Computed values

| compound | symmetry | case | theory | workfunction [eV] |
|---|---|---|---|---|
| tetragonal PrMn<sub>2</sub>Si<sub>2</sub> (103) surface | I4/mmm, No. 139 | - | DFT (r2SCAN) | 3.7 |
| hexagonal Ta<sub>2</sub>Ni<sub>3</sub>Ga (10-10) surface | P6<sub>3</sub>/mmc, No. 194 | - | DFT (r2SCAN) | 4.7 |
| Ti2AsH | Cmcm | (130) surface | DFT (r2SCAN) | 3.9 |
| Mg7In5 | P4/mmm | (112) surface | DFT (r2SCAN) | 3.8 |
| rhombohedral Li<sub>6</sub>AgCd<sub>2</sub> (13-41) surface | R-3m, No. 166 | - | DFT (r2SCAN) | 3.1 |
| Pt2V8O15 | C2/c | (10-2) surface | DFT (r2SCAN) | 4.2 |
| orthorhombic MgCoGa (031) surface | Imma, No. 74 | - | DFT (r2SCAN) | 4.0 |
| monoclinic ZrTa<sub>2</sub>C<sub>2</sub> (10-1) surface | C2/c, No. 15 | - | DFT (r2SCAN) | 4.1 |
| monoclinic Y<sub>5</sub>Au<sub>2</sub> (100) surface | C2/c, No. 15 | - | DFT (r2SCAN) | 2.9 |
| tetragonal Zr<sub>3</sub>S (130) surface | P4<sub>2</sub>/n, No. 86 | - | DFT (r2SCAN) | 3.2 |
| ternary skutterudite Co<sub>2</sub>Sn<sub>3</sub>Se<sub>3</sub> (10-11) surface | - | no spin | DFT (r2SCAN) | 4.5 |
| monoclinic Sc<sub>5</sub>Se<sub>2</sub> (311) surface | C2/c, No. 15 | - | DFT (r2SCAN) | 3.2 |
| orthorhombic ZrTa<sub>2</sub>C<sub>3</sub> (103) surface | Immm, No. 71 | - | DFT (r2SCAN) | 3.3 |
| tetragonal Sc<sub>4</sub>AuAl<sub>3</sub> (104) surface | P4/mmm, No. 123 | - | DFT (r2SCAN) | 3.8 |
| hexagonal Sr<sub>2</sub>NiCu (0001) surface | P6<sub>3</sub>/mmc, No. 194 | no spin | r²SCAN+rVV10 | 2.8 |
| Ba2AgAu2 | C2/m | (112) surface | DFT (r2SCAN) | 2.6 |
| orthorhombic MoCoSi (112) surface | Pnma, No. 62 | - | DFT (r2SCAN) | 4.7 |
| Hf3Se4 | P63/m | (12-31) surface | DFT (r2SCAN) | 4.2 |
| tetragonal Cu<sub>3</sub>SiTe<sub>4</sub> (001) surface | I-42m, No. 121 | - | r²SCAN+rVV10 | 5.1 |
| A15 trimolybdenum silicide (310) surface | - | - | DFT (r2SCAN) | 4.3 |
| Fe5Si3 | P63/mcm | (10-10) surface | DFT (r2SCAN) | 4.9 |
| Ag6AlF12 | R-3 | (0001) surface | DFT (r2SCAN) | 6.7 |
| Fe3Co5 | Cmmm | (221) surface | DFT (r2SCAN) | 4.9 |
| tetragonal MnFe<sub>2</sub>Co<sub>3</sub> (111) surface | P4/mmm, No. 123 | - | DFT (r2SCAN) | 4.4 |
| gamma-titanium monoaluminide (110) surface | - | - | DFT (r2SCAN) | 4.0 |
| monoclinic Ca<sub>3</sub>RuO<sub>6</sub> (11-3) surface | P2<sub>1</sub>/c, No. 14 | - | DFT (r2SCAN) | 5.3 |
| CaBe2Ge2-type SrPd<sub>2</sub>Sb<sub>2</sub> (101) surface | - | - | DFT (r2SCAN) | 3.3 |
| B2 ScIr (111) surface | Pm-3m, No. 221 | - | DFT (r2SCAN) | 3.8 |
| tetragonal SrIr<sub>4</sub>B<sub>4</sub> (110) surface | P4<sub>2</sub>/n, No. 86 | - | DFT (PBEsol) | 2.8 |
| ZnTi4N3 | P63/mmc | (10-12) surface | DFT (r2SCAN) | 3.3 |
| orthorhombic Mn<sub>2</sub>CoB<sub>2</sub> (131) surface | Cmmm, No. 65 | - | DFT (r2SCAN) | 4.2 |
| MgTaOs2 | Fm-3m | (311) surface | DFT (r2SCAN) | 3.9 |